{"compound": "gas-phase reaction Fe(C2H4)(CO)4 → Fe(CO)4 + C2H4", "method": "PBE0-D3(BJ)", "interatomic distance from iron to the carbon atom of the leaving ligand in the reactant [angstrom]": 2.090, "total Wiberg-Mayer bond index to the leaving ligand": 0.81, "q_Bader(leaving ligand) in the reactant [e]": -0.15, "vertical bond dissociation energy, electronic energy only [kJ/mol]": 223}
{"compound": "gas-phase reaction Fe(dmp)2 → Fe(dmp) + dmp", "system": "dmp: 3-dimethylaminopropyl", "method": "PBE0-D3(BJ)", "remark": "a ground state's spin is unsure", "interatomic distance from iron to the carbon atom of the leaving ligand in the reactant [angstrom]": 2.081, "interatomic distance from iron to the nitrogen atom of the leaving ligand in the reactant [angstrom]": 2.250, "total Wiberg-Mayer bond index to the leaving ligand": 0.69, "q_Bader(leaving ligand) in the reactant [e]": -0.55, "vertical bond dissociation energy, electronic energy only [kJ/mol]": 396}
{"compound": "gas-phase reaction Fe(C5Me5)2 → Fe(C5Me5) + C5Me5", "method": "PBE0-D3(BJ)", "interatomic distance from iron to the carbon atom of the leaving ligand in the reactant [angstrom]": 2.040, "total Wiberg-Mayer bond index to the leaving ligand": 1.55, "q_Bader(leaving ligand) in the reactant [e]": -0.38, "vertical bond dissociation energy, electronic energy only [kJ/mol]": 502}
{"compound": "the gas-phase reaction Fe(CO)4(NH3) → Fe(CO)3(NH3) + CO", "method": "PBE0-D3(BJ)", "interatomic distance from iron to the carbon atom of the leaving ligand in the reactant [angstrom]": 1.786, "total Wiberg-Mayer bond index to the leaving ligand": 0.82, "reciprocal of the compliance constant of the bond that breaks [N/m]": 279, "q_Bader(leaving ligand) in the reactant [e]": -0.26, "vertical bond dissociation energy, electronic energy only [kJ/mol]": 222}
{"compound": "the gas-phase reaction Fe(CO)4(CNMe) → Fe(CO)4 + CNMe", "system": "CNMe: methyl isocyanide", "method": "PBE0-D3(BJ)", "interatomic distance from iron to the carbon atom of the leaving ligand in the reactant [angstrom]": 1.844, "total Wiberg-Mayer bond index to the leaving ligand": 0.64, "reciprocal of the compliance constant of the bond that breaks [N/m]": 255, "q_Bader(leaving ligand) in the reactant [e]": 0.04, "vertical bond dissociation energy, electronic energy only [kJ/mol]": 262}